compound	symmetry	method	result
Y-Mo-Ni-Bi compound Y7MoNi8Bi8	F-43m	r²SCAN	rigidity modulus 46 GPa; Young's modulus (Y) 117 GPa
silver rhodium sulfide AgRhS2	R3m	HSE	theoretical VBM–CBM gap 1.6 eV